{"formula": "CoAl₃", "sg": "Pm3̄m", "case": "under uniaxial strain of -3% in the [111] direction", "xc": "MEAM (force field)", "minimum optical phonon frequency ω_min at the Γ point (imaginary modes negative) [cm⁻¹]": 180.9}
{"formula": "SnSi₃CGe₃", "sg": "Amm2", "case": "under uniaxial strain of +2% in the [010] direction", "xc": "GGA-PBE", "DOS within ~0.2 eV of EF [states/eV per atom]": 0.255, "E(ε) − E(0) [meV/atom]": 2.045, "uniaxial stress (tension positive) [GPa]": 1.540}
{"formula": "CsLaZr₂O₆", "sg": "Amm2", "case": "under uniaxial strain of -2% in the [010] direction", "xc": "SevenNet-l3i5 (machine-learned potential)", "cell volume per atom [Å³/atom]": 15.1}
{"formula": "Sr₂PbTiO₆", "sg": "P4/mmm", "xc": "MACE-MPA-0 (machine-learned potential)", "Hill-averaged shear modulus GH [GPa]": 73.83, "VRH-averaged elastic modulus E [GPa]": 186.4, "second-order elastic constant C11 [GPa]": 250.9, "second-order elastic constant C12 [GPa]": 70.75, "second-order elastic constant C13 [GPa]": 70.17, "second-order elastic constant C33 [GPa]": 254.8}
{"formula": "Pb₂CuTeO₆", "sg": "I4/m", "case": "ε_biax = -1% in the (001) plane", "xc": "r²SCAN+rVV10", "remark": "doubtful", "direction-averaged hole mass mh (harmonic mean) [m_e]": 1.076}
{"formula": "ordered Hf₀.₂₅Ti₀.₇₅S₂", "sg": "P4/mmm", "case": "P = 5 GPa", "xc": "GGA-PBEsol", "cell volume per atom [Å³/atom]": 17.1}
{"formula": "AlTaO4", "sg": "Pbcn", "case": "+0.5% biaxial strain in the (010) plane", "xc": "GGA-PBEsol", "first-shell Ta bond distance (max.) [angstrom]": 2.076, "(010) out-of-plane strain [%]": -0.398}
{"formula": "CoAgCu₂", "sg": "P2", "xc": "MACE-MPA-0 (machine-learned potential)", "remark": "without LO-TO splitting", "highest-frequency Γ mode without LO–TO splitting [cm⁻¹]": 242}
{"formula": "GeSiO4", "sg": "P1", "case": "P1 order with 25% unlike pairs", "xc": "HSE06@PBE", "calculated Eg [eV]": 5.74}
{"formula": "Li", "sg": "Im-3m", "xc": "GGA-PBEsol", "lattice parameter a [angstrom]": 3.427, "crystallographic density Dx [g/cc]": 0.573, "average nearest-neighbor distance ⟨dNN⟩ [angstrom]": 2.968, "measured": "a = 3.491 Å (bcc, 0 K), density 0.534 g/cm³ (bc cubic, 293 K)"}
{"formula": "ordered AlAs₀.₂₅Sb₀.₇₅", "sg": "P4̄3m", "xc": "GGA-PBEsol", "remark": "without LO-TO splitting", "highest-frequency Γ mode without LO–TO splitting [cm⁻¹]": 348}
{"formula": "Ta₄Co₆AgCu", "sg": "Cm", "xc": "PET-OMat-S (machine-learned potential)", "minimum optical phonon frequency ω_min at the Γ point (imaginary modes negative) [cm⁻¹]": -66.86}
{"formula": "Pt₃S₂Se₄", "sg": "P3̄m1", "xc": "r²SCAN+D3(BJ)+SOC", "remark": "doubtful", "DOS within ~0.2 eV of EF [states/eV per atom]": 0.131}
{"formula": "YCl", "sg": "Pm3̄m", "xc": "rev-vdW-DF2", "DOS within ~0.2 eV of EF [states/eV per atom]": 0.445, "average electron speed at the Fermi level [10⁵ m/s]": 7.396, "E − E(R3̄m) [meV/atom]": 443.0}
{"formula": "NbAs", "sg": "I4₁md", "case": "under uniaxial strain of -1.5% in the [100] direction", "xc": "PET-OMat-S+D3(BJ) (machine-learned potential)", "minimum optical phonon frequency ω_min at the Γ point (imaginary modes negative) [cm⁻¹]": 149.9}
{"formula": "LaYO₃", "sg": "P3m1", "case": "ε_biax = +2.25% in the (101̄0) plane", "xc": "WC", "calculated lowest direct band-gap energy E_dir [eV]": 4.342}
{"formula": "HfPtSe₂Te₂", "case": "two-dimensional structure", "xc": "r²SCAN", "remark": "doubtful", "CBM depth below vacuum [eV]": 4.57}
{"formula": "TcO₃", "sg": "Pm3̄m", "xc": "GGA-PBE", "compression modulus [GPa]": 214}
{"formula": "Zr₅Al₂C₃", "sg": "R3̄m", "case": "(0001) plane strained biaxially by +1%, remaining dimensions unchanged", "xc": "GGA-PBEsol", "DOS within ~0.2 eV of EF [states/eV per atom]": 0.286, "E(ε) − E(0) [meV/atom]": 3.773, "average of the two in-plane principal stresses (tension taken as positive) [GPa]": 3.635}
{"formula": "SmLaRh2Cu2", "sg": "Imm2", "xc": "GGA-PBEsol", "crystallographic density Dx [g/cc]": 9.974, "average nearest-neighbor distance ⟨dNN⟩ [angstrom]": 2.693, "lattice parameter a [angstrom]": 4.922, "b-axis lattice constant [angstrom]": 5.556, "c-axis length [angstrom]": 7.576, "⟨d⟩ from the Cu site to its 6 NNs [angstrom]": 2.588}
{"formula": "ordered AlP₀.₂₅As₀.₇₅", "sg": "Pmm2", "xc": "r²SCAN", "vt (polycrystal) [km s⁻¹]": 3.719, "elastic Debye temperature θD [K]": 437.3}
{"formula": "NbW₃S₈", "sg": "Pmm2", "case": "under uniaxial strain of +1.2% in the [001] direction", "xc": "GFN1-xTB (tight binding)", "cell volume per atom [Å³/atom]": 17.0}
{"formula": "Mg₃P", "sg": "Pm3̄m", "xc": "DFT-LDA", "ΔHf [eV/atom]": -0.17}
{"formula": "LiCaAgAl", "sg": "F-43m", "case": "at 7.5 GPa", "xc": "PET-OMAD-S (machine-learned potential)", "minimum optical phonon frequency ω_min at the Γ point (imaginary modes negative) [cm⁻¹]": 148.8}